[r2SCAN] V₃Te in Pm3̄n, wavelength: 790, thickness: 10: lowest plasma energy Ep over electric-field directions = 3.78 eV, median-to-maximum ratio of the plasma frequencies along the three principal axes = 1, reflectance at 790 nm = 63 %, negative of the ratio of the real to the imaginary part of the permittivity at 790 nm = 0.00, CIELAB L* = 84, a* (redness/greenness) = 1
[r2SCAN] Si₃P₄ in I4̄2m: net spin moment = 0.00 μB per atom
[r2SCAN+rVV10] Cd3ZnS4 in P-43m, (331) surface: surface energy per unit area = 0.74 J/m2
[phonons at Γ and the response to a field (r2SCAN+rVV10)] PbSnO₃ in R3̄: εs (AMSET input) = 10.6, ħω_po = 54 meV
[r2SCAN] Ni₃Sn₄ in C2/m: median-to-maximum ratio of the plasma frequencies along the three principal axes = 0.88, solar absorptance of a flat surface = 40 %, light transmittance τv of a layer of thickness 10 nm under daylight illumination = 22 %, negative of the ratio of the real to the imaginary part of the permittivity at 633 nm = 0.06, reflectance at 633 nm = 57 %, reflectance difference between polarizations at 633 nm = 5 points
[r2SCAN] MgPd6Ga in Cmmm, (221) surface: surface energy per unit area = 1.36 J/m2
[r2SCAN] BiCuTe₂ in Pnma: density = 7.20 g/cm^3, E_hull (compound itself excluded from the hull) = 42 meV/atom, atomization energy per atom = 2.83 eV/atom
[r2SCAN] SrPbGeO5 in P-1: G = 37 GPa, elastic modulus = 97 GPa
[r2SCAN+rVV10] Ho₆WO₁₂ in R3̄ (remark: 4f moments left out): net spin moment = 0.00 μB per atom
[Meep, on r2SCAN with the gap of HSE06] CdAl₄As₄Se in R3m: wire-grid polarisation extinction ratio for 193 nm light = 22.2 dB, transmission of the wire grid at 193 nm = 34 %
[r2SCAN] Li₈TiO₆ in P6₃cm: κL along a at 300 K (BTE, r2SCAN) = 6.25 W m-1 K-1, κL along b at 300 K (r2SCAN, phonon BTE) = 6.25 W m-1 K-1, κph ∥ c (300 K, BTE, r2SCAN) = 6.33 W m-1 K-1, r2SCAN BTE mean free path Λ50 at 50% thermal conductivity accumulation at 300 K = 28.7 nm, Tr(κL)/3 of the isotopically pure material at 300 K (BTE, r2SCAN functional) = 6.36 W m-1 K-1, proportion of heat-carrying phonon scattering due to four-phonon interactions in an r2SCAN BTE calculation at 300 K = 7.9 %
[r2SCAN] MnFe8 in I4/mmm, (310) surface: surface energy per unit area = 2.42 J/m2